Computed values

TiRuTe (F-43m)
functional: r²SCAN
remark: signs depend on the cell's orientation
e14 coefficient: -1.52 C/m²

Ag2HgSiSeS3 (Cm)
functional: r²SCAN
remark: signs depend on the cell's orientation
e31 coefficient: 0.13 C/m²
e32 coefficient: 0.00 C/m²
e33 coefficient: 0.05 C/m²
e35 coefficient: 0.02 C/m²

Tl3PbBr5 (P212121)
functional: r²SCAN+rVV10 and r²SCAN
remark: signs depend on the cell's orientation
e14 coefficient: 0.00 C/m²
e25 coefficient: 0.08 C/m²
e36 coefficient: -0.01 C/m²

Cd3Se2S (Cc)
functional: r²SCAN+rVV10 and r²SCAN
remark: signs depend on the cell's orientation
e11 coefficient: 0.21 C/m²
e12 coefficient: -0.21 C/m²
e13 coefficient: -0.01 C/m²
e15 coefficient: 0.15 C/m²
e24 coefficient: 0.15 C/m²
e26 coefficient: -0.21 C/m²

BaMnTeO6 (P312)
functional: r²SCAN+U and HSE06
remark: signs depend on the cell's orientation
e14 coefficient: -0.08 C/m²
e22 coefficient: -0.32 C/m²

SrSiTeO6 (P312)
functional: r²SCAN
remark: signs depend on the cell's orientation
e14 coefficient: -0.13 C/m²
e22 coefficient: -0.21 C/m²

Na6MnS4 (P63mc)
functional: r²SCAN and HSE06
remark: signs depend on the cell's orientation
e15 coefficient: 0.14 C/m²
e31 coefficient: 0.15 C/m²
e33 coefficient: -0.35 C/m²

CuBSeS (Cc)
functional: r²SCAN
remark: signs depend on the cell's orientation
e11 coefficient: -0.14 C/m²
e12 coefficient: -0.03 C/m²
e13 coefficient: 0.01 C/m²
e15 coefficient: 0.04 C/m²
e24 coefficient: -0.03 C/m²
e26 coefficient: 0.04 C/m²

Tl3V5O14 (P31m)
functional: r²SCAN
remark: signs depend on the cell's orientation
e11 coefficient: -0.22 C/m²
e15 coefficient: 0.67 C/m²
e31 coefficient: 0.35 C/m²
e33 coefficient: 0.37 C/m²

half-Heusler ZrPdSn
functional: r²SCAN
remark: signs depend on the cell's orientation
e14 coefficient: 0.11 C/m²

ordered In0.5Al0.5P (I-42d)
functional: r²SCAN
remark: signs depend on the cell's orientation
e14 coefficient: 0.04 C/m²
e36 coefficient: 0.01 C/m²

La3AlCrS7 (P21)
functional: r²SCAN and PBEsol+U
remark: signs depend on the cell's orientation
e14 coefficient: 0.11 C/m²
e16 coefficient: 0.08 C/m²
e21 coefficient: 0.47 C/m²
e22 coefficient: -1.04 C/m²
e23 coefficient: 0.30 C/m²
e25 coefficient: -0.02 C/m²

TiSnO4 (I41md)
functional: r²SCAN
remark: signs depend on the cell's orientation
e15 coefficient: 0.50 C/m²
e31 coefficient: 0.27 C/m²
e33 coefficient: 0.15 C/m²

MgZrPt2Sb2 (I-42d)
functional: r²SCAN
remark: signs depend on the cell's orientation
e14 coefficient: 0.19 C/m²
e36 coefficient: 0.29 C/m²

ordered CdTe0.75Se0.25 (R3m)
functional: r²SCAN+rVV10 and r²SCAN
remark: signs depend on the cell's orientation
e15 coefficient: 0.07 C/m²
e22 coefficient: -0.09 C/m²
e31 coefficient: 0.04 C/m²
e33 coefficient: -0.16 C/m²

α-tellurium(IV) oxide (P41212)
functional: r²SCAN
remark: signs depend on the cell's orientation
e14 coefficient: 0.25 C/m²
lab value: piezoelectric coefficient e14 = 0.22 C/m² (paratellurite, single crystal)

CaZn2WN4 (Pmn21)
functional: r²SCAN
remark: signs depend on the cell's orientation
e15 coefficient: 0.05 C/m²
e24 coefficient: 0.56 C/m²
e31 coefficient: 0.33 C/m²
e32 coefficient: 0.18 C/m²
e33 coefficient: -0.84 C/m²

Ca2AlVO5 (Cm)
functional: r²SCAN+U and HSE06
remark: signs depend on the cell's orientation
e31 coefficient: 0.02 C/m²
e32 coefficient: 0.53 C/m²
e33 coefficient: 0.04 C/m²
e35 coefficient: 0.30 C/m²

TlSb4F13 (I-4)
functional: r²SCAN
remark: signs depend on the cell's orientation
e14 coefficient: -0.14 C/m²
e15 coefficient: -0.45 C/m²
e31 coefficient: -0.93 C/m²
e36 coefficient: 0.61 C/m²

SrCoAsO6 (P312)
functional: r²SCAN+U and HSE06
remark: signs depend on the cell's orientation
e14 coefficient: -0.04 C/m²
e22 coefficient: -0.09 C/m²

Cd2ZnTe3 (Cc)
functional: r²SCAN+rVV10 and r²SCAN
remark: signs depend on the cell's orientation
e11 coefficient: -0.05 C/m²
e12 coefficient: 0.05 C/m²
e13 coefficient: 0.01 C/m²
e15 coefficient: -0.03 C/m²
e24 coefficient: -0.04 C/m²
e26 coefficient: 0.05 C/m²

GeV3O9 (Cc)
functional: r²SCAN+U and HSE06
remark: signs depend on the cell's orientation
e31 coefficient: -0.05 C/m²
e32 coefficient: -0.03 C/m²
e33 coefficient: 0.07 C/m²
e35 coefficient: 0.05 C/m²

Ga2SnTe (I-42d)
functional: r²SCAN+rVV10 and r²SCAN
remark: signs depend on the cell's orientation
e14 coefficient: 0.37 C/m²
e36 coefficient: 0.37 C/m²

huntite-type holmium aluminium borate
functional: r²SCAN
remark: signs depend on the cell's orientation
e11 coefficient: 0.94 C/m²
e14 coefficient: -0.34 C/m²

Al3CrO6 (Pc)
functional: r²SCAN+U and HSE06
remark: signs depend on the cell's orientation
e31 coefficient: 0.04 C/m²
e32 coefficient: -0.10 C/m²
e33 coefficient: -0.37 C/m²
e35 coefficient: 0.04 C/m²

NbV3O8 (Cm)
functional: r²SCAN+U and HSE06
remark: signs depend on the cell's orientation
e11 coefficient: 0.87 C/m²
e12 coefficient: 0.07 C/m²
e13 coefficient: -0.03 C/m²
e15 coefficient: -0.02 C/m²
e24 coefficient: 0.08 C/m²
e26 coefficient: -0.11 C/m²

ordered CuGa0.5Al0.5Te2 (I-42m)
functional: r²SCAN+rVV10 and r²SCAN
remark: signs depend on the cell's orientation
e14 coefficient: 0.07 C/m²
e36 coefficient: 0.08 C/m²

ordered Cd0.5Zn0.5O (Pna21)
functional: r²SCAN
remark: signs depend on the cell's orientation
e15 coefficient: -0.54 C/m²
e24 coefficient: -0.52 C/m²
e31 coefficient: -0.64 C/m²
e32 coefficient: -0.70 C/m²
e33 coefficient: 1.45 C/m²

Ag2In2SeS3 (C2)
functional: r²SCAN+rVV10 and r²SCAN
remark: signs depend on the cell's orientation
e34 coefficient: 0.28 C/m²
e36 coefficient: 0.21 C/m²

Gd3AlO6 (Cmc21)
functional: r²SCAN and HSE06
remark: signs depend on the cell's orientation
e15 coefficient: 0.31 C/m²
e24 coefficient: 0.12 C/m²
e31 coefficient: -0.13 C/m²
e32 coefficient: -0.38 C/m²
e33 coefficient: 0.15 C/m²

SrCrIrO6 (P312)
functional: r²SCAN+U and HSE06
remark: signs depend on the cell's orientation
e14 coefficient: -0.16 C/m²
e22 coefficient: 0.19 C/m²

CaLaGa3S7 (P21)
functional: r²SCAN
remark: signs depend on the cell's orientation
e14 coefficient: 0.19 C/m²
e16 coefficient: -0.23 C/m²
e21 coefficient: -0.05 C/m²
e22 coefficient: -0.08 C/m²
e23 coefficient: -0.01 C/m²
e25 coefficient: 0.11 C/m²